Al2FeMn (space group P4/mmm) was studied in PET-OMat-S (machine-learned potential), where its lowest zone-centre optic mode frequency (negative when imaginary) equals 68.62 1/cm.

SnSrCO (space group P3m1) was studied in MACE-MPA-0 (machine-learned potential), where its lowest zone-centre optic mode frequency (negative when imaginary) equals 75.34 1/cm.

Within GGA-PBE, sodium oxide (Na2O) (space group Pn-3m) is found to have a lowest zone-centre optic mode frequency (negative when imaginary) of 34.06 1/cm.

Sc2GaN3 (space group P-3m1) was studied in GGA-PBEsol, where its lowest zone-centre optic mode frequency (negative when imaginary) equals 119.3 1/cm, its direction-averaged optical dielectric constant equals 9.711 and its long-wavelength refractive index n_∞ averaged over polarisation directions equals 3.116.

Within Stillinger-Weber (force field), HgCd2S3 (space group Imm2) (under biaxial strain of -2.25% in the (001) plane, other dimensions fixed) is found to have a lowest zone-centre optic mode frequency (negative when imaginary) of 86.68 1/cm.

Within GGA-PBE, Al2CuNi (space group P4/mmm) ((001) biaxial strain, ε = -2%) is found to have a lowest zone-centre optic mode frequency (negative when imaginary) of 145.2 1/cm.

ordered GaTe0.5Se0.5 (space group P-6m2) was studied in PBE+D3(BJ), where its lowest zone-centre optic mode frequency (negative when imaginary) equals 18.33 1/cm.

InAlAsSb (space group Pmm2) was studied in GGA-PBE, where its lowest zone-centre optic mode frequency (negative when imaginary) equals 57.71 1/cm.

Within PET-MAD-S 1.6 (machine-learned potential), GeBiSbTe4 (space group I-4m2) is found to have a lowest zone-centre optic mode frequency (negative when imaginary) of -123.5 1/cm.

boron nitride (BN) (space group P-6m2) was studied in DFT-LDA, where its lowest zone-centre optic mode frequency (negative when imaginary) equals 54.03 1/cm.

Within GGA-PBE, Mo3Ta3N4 (space group P4mm) (ε_[110] = +0.5%, uniaxial) is found to have a lowest zone-centre optic mode frequency (negative when imaginary) of 72.68 1/cm.

zinc silicon nitride (ZnSiN2) (space group P3m1) ((0001) biaxial strain, ε = +1.5%) was studied in GGA-PBE, where its lowest zone-centre optic mode frequency (negative when imaginary) equals 166.0 1/cm.